DFT results

optB88-vdW//rev-vdW-DF2 run on surface dissociation step SiH2CH3* + * → SiHCH3* + H* on Co/Si-terminated CoSi(100) (remark: not checked against measurements) finished: reaction energy E_rxn, non-interacting separate adsorbates = 0.00 eV
optB88-vdW//r2SCAN+rVV10 run on amorphous SiO2 with 4.1 OH per nm², reaction [C2H3O2]* + Hf(OiPr)4 → OiPr* + [C2H3O2]Hf(OiPr)3 (Hf(OiPr)4 = tetraisopropoxohafnium) at a full inhibitor layer of acetic acid (bound by AcOH + OH* → C2H3O2* + H2O; 3.4 per nm²), 1.45 nm² cell (remark: not checked against measurements; one patch of a glass that a learned potential made; the slab has a lower form) finished: E(adsorbed products) − E(separated reactants) = -1.97 eV, energy of the separated products relative to the separated reactants = -0.27 eV
r2SCAN+rVV10//rev-vdW-DF2 run on CFO(ads) → CO(ads) + F(ads) on the Ir(111) surface (remark: not checked against measurements) finished: reaction energy E_rxn, non-interacting separate adsorbates = -0.68 eV
HSE06-D3(BJ)//r2SCAN+rVV10 run on Si(110) with H termination away from the reaction site, reaction I* + H* → HI(g) (recombinative desorption) at two top atoms that surface each other across a trough (Si-I and Ge-H), in-plane supercell area 1.25 nm² (remark: not checked against measurements) finished: reaction energy to the separated products = 3.06 eV